DFT results

Within r2SCAN, C on Si's site with added H near the interface of SiO2 on the polar faces of 4H-SiC (3.2 Å into the 4H-SiC from interface 1, the Si face, (0001), of 4H-SiC against SiO2) (remark: one site in one model; not checked against measurements) is found to have a binding energy (positive if bound) relative to interstitial H 7.0 Å into the 4H-SiC (Fermi level at the CBM of 4H-SiC) of 1.92 eV.